Computed values

PtIrCaGe2 (I-4m2, No. 119) was studied in r2SCAN, where its states at the Fermi level equals 0.34 per eV per atom. GaZr4Ge (I422, No. 97) was studied in r2SCAN, where its states at the Fermi level equals 0.72 per eV per atom. Within r2SCAN, Co5Fe (Cmmm, No. 65) is found to have a states at the Fermi level of 0.74 per eV per atom. Within r2SCAN, Sc2YLa (Amm2, No. 38) is found to have a states at the Fermi level of 1.01 per eV per atom. Ga5RuU (P4/mmm, No. 123) was studied in r2SCAN, where its states at the Fermi level equals 0.54 per eV per atom. Within r2SCAN, Ag5GaAl2 (Pbam) is found to have a states at the Fermi level of 0.27 per eV per atom. Sc4GeCSb (Cmcm) was studied in r2SCAN, where its states at the Fermi level equals 0.68 per eV per atom. Within r2SCAN, NiFe2ScC (P4/mmm, No. 123) is found to have a states at the Fermi level of 0.57 per eV per atom. Yb4As3 (I-43d) was studied in r²SCAN+rVV10, where its states at the Fermi level equals 2.07 per eV per atom. Within r²SCAN+rVV10, SnGaAg2Te4 (Fmm2, No. 42) is found to have a states at the Fermi level of 0.24 per eV per atom. Zn5MnO10B2 (Pmc2_1, No. 26) was studied in r²SCAN+U, where its states at the Fermi level equals 0.11 per eV per atom. Within r2SCAN, PbIr2Ce2 (P4/mbm, No. 127) is found to have a states at the Fermi level of 0.91 per eV per atom. Sn7Rh2Ca3 (Cmmm, No. 65) was studied in r2SCAN, where its states at the Fermi level equals 0.47 per eV per atom. Ni4Mg8Y (I4/mmm, No. 139) was studied in r2SCAN, where its states at the Fermi level equals 0.51 per eV per atom. Within r2SCAN, Al4Au2LaSi (P4/nmm, No. 129) is found to have a states at the Fermi level of 0.21 per eV per atom. Within r2SCAN, Pd2SrSb2 (P2_1/m, No. 11) is found to have a states at the Fermi level of 0.41 per eV per atom. Within r²SCAN+U, Mn8Ca6Sr2O23 (Pmm2, No. 25) is found to have a states at the Fermi level of 0.070 per eV per atom. AuNi2Se3 (P-3m1, No. 164) was studied in r2SCAN, where its states at the Fermi level equals 0.24 per eV per atom. BaAuZnGe2 (I-4m2) was studied in r2SCAN, where its states at the Fermi level equals 0.29 per eV per atom. Within r2SCAN, IrRuW2 (Pmma, No. 51) is found to have a states at the Fermi level of 0.73 per eV per atom. Within r2SCAN, GaPdMg2 (P2_1/m, No. 11) is found to have a states at the Fermi level of 0.30 per eV per atom. Within r2SCAN, Pd9Y2Sb3 (C2/c, No. 15) is found to have a states at the Fermi level of 0.38 per eV per atom. Co2TaHf2 (Immm, No. 71) was studied in r2SCAN, where its states at the Fermi level equals 0.87 per eV per atom. Ti2LaCa2O7 (I4/mmm, No. 139) was studied in r²SCAN+U, where its states at the Fermi level equals 0.083 per eV per atom.